the gas-phase ion-pair formation e⁻ + IrH3 → IrH2⁺ + H⁻ + e⁻ was studied in PBE0-D3(BJ)//ωB97X-D3(BJ) (remark: not checked against measurements), where its 0 K thermochemical threshold energy equals 11.26 eV. the metathesis reaction MoO₂Cl₂ + SiH₂Cl₂ → MoH(O)₂Cl + SiHCl₃ in the gas phase was studied in PBE0-D3(BJ)//ωB97X-D3(BJ) (remark: not checked against measurements), where its ΔH_r(T = 298 K) equals 36.6 kJ mol⁻¹. Within ωB97X-D3(BJ), gaseous MoO2Cl2(NHMe2)⁺ (doublet, in loosely held pieces, cation of: dichloro(dimethylamine)dioxomolybdenum) is found to have a Hirshfeld spin density on each chlorine atom of 0.00. A Nb substitutional on Ga (Nb_Ga) in IGZO (space group R3m) (ordered model, charge +2, no free-carrier scattering, 1e20 defects/cm³, 300 K, relaxation-time approximation) was studied in r2SCAN + T-matrix and Boltzmann transport (remark: this method missed its lab check on dopants that give free carriers; the defect's scattering is probably a little low; the real, disordered material conducts heat much less well), where its frequency below which phonons carry 50% of the heat equals 1.6 THz and its phonon mean free path at 50% cumulative thermal conductivity equals 230 nm.